{"compound": "zinc-blende Si0.5Ge0.5", "system": "+1.8% shear strain between [110] and [001]", "method": "TPSS", "E_strain [meV per atom]": 1.521, "shear stress component [GPa]": 1.239}
{"compound": "SnGe2SeTe2", "space_group": "P3m1", "system": "+3.6% shear strain between [0001] and [1-100]", "method": "DFT-PBE", "E_strain [meV per atom]": 2.634, "shear stress component [GPa]": 0.804}
{"compound": "NiSi", "space_group": "Pmmn", "system": "+0.75% biaxial strain in the (001) plane", "method": "PET-OMat-S (machine-learned potential)", "E_strain [meV per atom]": 1.204, "avg. in-plane stress (+ = tension) [GPa]": 2.192}
{"compound": "WMo3S8", "space_group": "Pmm2", "system": "+1.2% biaxial strain in the (010) plane", "method": "PET-OMat-S+D3(BJ) (machine-learned potential)", "E_strain [meV per atom]": 4.347, "avg. in-plane stress (+ = tension) [GPa]": 3.166}
{"compound": "WMoS4", "system": "sheet, +0.8% uniaxial strain along a shortest lattice vector", "method": "revPBE", "E_strain [meV per atom]": 0.643, "uniaxial membrane stress (negative in compression) [N/m]": 0.981}
{"compound": "HfTa2ZrSi4", "space_group": "Pmm2", "system": "+2% biaxial strain in the (001) plane", "method": "SevenNet-l3i5 (machine-learned potential)", "remark": "doubtful: it relaxed to a cell whose proportions differ from the given one's by over 8%", "E_strain [meV per atom]": 6.996, "avg. in-plane stress (+ = tension) [GPa]": 3.193}
{"compound": "Ta4CN", "space_group": "P31m", "system": "-1% biaxial strain in the (0001) plane", "method": "SevenNet-0 (machine-learned potential)", "E_strain [meV per atom]": 2.882, "avg. in-plane stress (+ = tension) [GPa]": -3.314}
{"compound": "SiO2", "space_group": "C2221", "system": "+1% uniaxial strain along [001]", "method": "LAK", "E_strain [meV per atom]": -0.067, "uniaxial tensile stress (negative in compression) [GPa]": 0.516}